Simulation summary

near-interface Si dangling bond (back bonds: 2 Si, 1 O) in SiO2 on Si(001), 1.2 Å into the Si from interface 1, total charge 0, reaction: Si• + H2O → Si-OH + H | LC-ωPBE (remark: one path at one site in one model; the released atom ends up bonded, not free; an end point may not be fully relaxed; not checked against measurements) | energy change from the isolated neutral dangling bond and gaseous H2O to the final state: -0.83 eV